First-principles data

[r2SCAN+rVV10] a-Si3N4 with 4.3 NH2/nm² and 4.3 NH/nm², reaction N-H* + MoCl5 → N-MoCl4* + HCl at a full inhibitor layer of benzoic acid (bound by PhCOOH + NH2* → C7H5O2* + NH3; 4.3 per nm²), less one molecule per cell,, in-plane cell area 1.16 nm² (remark: one patch of a glass that a learned potential made; the slab has a lower form): Bader charge of the reacting N atom at the transition state = -1.87 e, Bader charge of the reacting H atom at the transition state = 0.41 e, Bader charge of the reacting Mo atom at the transition state = 2.10 e, Bader charge of the reacting Cl atom at the transition state = -0.45 e
[r2SCAN+rVV10] (0001) face of ruthenium with atomic oxygen adsorbed in one of every four hcp hollows (2×2 periodicity), reaction aniline → NHPh* + H* (by N-H scission, on the surface's metal atoms), in-plane cell area 1.01 nm²: Bader charge of the reacting N atom at the transition state = -1.13 e, Bader charge of the reacting H atom at the transition state = 0.07 e
[r2SCAN+rVV10] bare Pt(111), etch step NF3(g) → F (on 1 Pt) + NF2 (on 1 Pt) (NF3 breaking its N-F bond), 1.07 nm² cell (remark: its electronic state is in doubt): Bader charge of the reacting N atom at the transition state = 0.65 e, Bader charge of the reacting F atom at the transition state = -0.39 e
[r2SCAN+rVV10] clean Mo(110) surface, reaction Mo(NtBu)2(NMe2)2 → Mo(NtBu)2(NMe2)* + NMe2* (Mo(NtBu)2(NMe2)2 = bis(tert-butylimido)bis(dimethylamido)molybdenum), in-plane cell area 1.54 nm²: Bader charge of the reacting N atom at the transition state = -1.18 e
[r2SCAN+rVV10] amorphous SiO2 surface bearing 4.1 OH groups per nm², reaction [C4H12NSi]* + Ru(dmbd)(CO)3 → [C4H12NSi]Ru(dmbd)(CO)2* + CO (Ru(dmbd)(CO)3 = tricarbonyl(2,3-dimethylbutadiene)ruthenium) at a full inhibitor layer of bis(dimethylamino)dimethylsilane (bound by SiMe2(NMe2)2 + H* → SiC4H12N* + C2H7N; 2.1 per nm²), less one molecule per cell,, in-plane cell area 1.45 nm² (remark: an unconfirmed saddle; one patch of a glass that a learned potential made; the reference layer relaxed to a lower form; the slab has a lower form): Bader charge of the reacting N atom at the transition state = -1.46 e, Bader charge of the reacting Ru atom at the transition state = 0.86 e, Bader charge of the reacting C atom at the transition state = 1.08 e
[r2SCAN+rVV10] clean W(110) surface, reaction SiMe3(NHSiMe3) → hmds* + H* (by N-H scission; SiMe3(NHSiMe3) = hexamethyldisilazane), in-plane cell area 1.13 nm²: Bader charge of the reacting N atom at the transition state = -2.00 e, Bader charge of the reacting H atom at the transition state = -0.01 e
[r2SCAN+rVV10] AlN(0001), with three F for every four top Al atoms, etch step *AlF2 + HF(g) → *AlF2-F + H (on 1 N) (HF splitting its H-F bond), 1.00 nm² cell (remark: the polar slab has an unscreened field; charges from the smooth valence density): Bader charge of the reacting N atom at the transition state = -2.30 e, Bader charge of the reacting Al atom at the transition state = 2.46 e, Bader charge of the reacting F atom at the transition state = -0.79 e, Bader charge of the reacting H atom at the transition state = 0.65 e
[r2SCAN+rVV10] amorphous Al2O3 surface bearing 7.2 OH groups per nm², reaction [C6H5N]H* + HfCl4 → [C6H5N]HfCl3* + HCl at a full inhibitor layer of aniline (bound by aniline + OH* → C6H6N* + H2O; 4.5 per nm²), less one molecule per cell,, in-plane cell area 1.11 nm² (remark: one patch of a glass that a learned potential made; the slab has a lower form): Bader charge of the reacting N atom at the transition state = -1.64 e, Bader charge of the reacting H atom at the transition state = 0.38 e, Bader charge of the reacting Hf atom at the transition state = 2.52 e, Bader charge of the reacting Cl atom at the transition state = -0.39 e
[r2SCAN+rVV10] clean Cu(110) surface, reaction aniline → NHPh* + H* (by N-H scission), in-plane cell area 1.08 nm²: Bader charge of the reacting N atom at the transition state = -1.15 e, Bader charge of the reacting H atom at the transition state = 0.03 e
[r2SCAN+rVV10] clean TiN(100), reaction Mo(MeCp)(CO)2(NO) → O* + C8H7MoNO2* (Mo(MeCp)(CO)2(NO) = dicarbonyl(methylcyclopentadienyl)(nitrosyl)molybdenum) at a full inhibitor layer of acetic acid (bound by AcOH → C2H3O2* + ½ H2; 5.6 per nm²), less one molecule per cell,, in-plane cell area 1.78 nm²: Bader charge of the reacting N atom at the transition state = -0.72 e, Bader charge of the reacting O atom at the transition state = -0.79 e
[r2SCAN+rVV10] otherwise clean (11-20)-oriented GaN surface, reaction CH3* → CH2* + H* (decomposition of an adsorbed fragment; the group's H moves to a surface N atom that is three or more bonds from its site, and its C atom bonds to a surface Ga atom that is two bonds from its site) at two bonded surface atoms (Ga-CH3 and N-H), in-plane supercell area 1.14 nm² (remark: a structure isn't fully relaxed): Bader charge of the reacting N atom at the transition state = -1.54 e, Bader charge of the reacting Ga atom at the transition state = 1.50 e, Bader charge of the reacting C atom at the transition state = -0.75 e, Bader charge of the reacting H atom at the transition state = 0.45 e
[r2SCAN+rVV10] InN(0001)-(2×2):H with N adatoms, reaction H(g) + H* → H2(g) (abstraction by a radical) at a surface N adatom, in-plane supercell area 1.30 nm²: Bader charge of the reacting N atom at the transition state = -1.13 e
[r2SCAN+rVV10] amorphous HfO2 surface bearing 6.7 OH groups per nm², reaction [C6H6N]* + HfCp2Cl2 → Cl* + [C6H6N]Hf(C5H5)2Cl (HfCp2Cl2 = dichlorobis(cyclopentadienyl)hafnium) at a full inhibitor layer of aniline (bound by aniline + OH* → C6H6N* + H2O; 4.2 per nm²), in-plane cell area 1.19 nm² (remark: one patch of a glass that a learned potential made): Bader charge of the reacting N atom at the transition state = -1.26 e, Bader charge of the reacting Cl atom at the transition state = -0.68 e